Computed values

We ran MACE-MPA-0 (machine-learned potential) on PbSi2N4 [I-42d, tetragonal] and found that its G_Hill is 55.36 GPa, its polycrystalline Young's modulus (Hill) is 146.9 GPa, its second-order elastic constant C11 is 206.7 GPa, its second-order elastic constant C12 is 100.9 GPa, its second-order elastic constant C13 is 122.6 GPa and its second-order elastic constant C33 is 169.0 GPa.
We ran r2SCAN meta-GGA on cubic perovskite PbTiO3 (starting symmetry: Pmmm) and found that its theoretical band gap Eg is 1.96 eV.
We ran GGA-PBE on InGaAl3As5 [R3m, rhombohedral] and found that its a is 4.116 Å, its c-axis lattice parameter is 50.48 Å, its ρ is 4.305 g/cc, its average nearest-neighbor distance ⟨dNN⟩ is 2.495 Å, its distance from aluminum to the closest atom in its first coordination shell is 2.482 Å and its largest Al–ligand distance in the first coordination shell is 2.507 Å.
When HfZr2Se6 [C2/m, monoclinic] is calculated with PBE+D3(BJ) (remark: doubtful: the gap is so narrow that the bands may be crossed or inverted), the theoretical band gap Eg is 0.09 eV.
We ran PET-OMAD-S (machine-learned potential) on ScInAlN3 [P3m1, trigonal] and found that its cell volume per atom is 10.7 Å3/atom.
When Sc2BiAlO6 [R3, rhombohedral] (ε_[0001] = -2%, uniaxial) is calculated with SevenNet-0 (machine-learned potential), the energy relative to the unstrained structure is 2.279 meV per atom and the uniaxial stress (+ tensile, − compressive) is -2.994 GPa.
We ran GGA-PBE on Li4Cl3Br [Cmmm, orthorhombic] (ε_[100] = -1%, uniaxial) and found that its lowest optical-branch frequency at the BZ center (negative for an imaginary mode) is 86.72 cm-1.
When Ge2Si3C3Sn2 [R3m] (+1% biaxial strain in the (0001) plane) is calculated with GGA-PBEsol, the a is 3.626 Å, the c-axis lattice parameter is 44.47 Å, the ρ is 4.949 g/cc, the average nearest-neighbor distance ⟨dNN⟩ is 2.101 Å, the distance from tin to the closest atom in its first coordination shell is 2.183 Å and the largest Sn–ligand distance in the first coordination shell is 2.213 Å.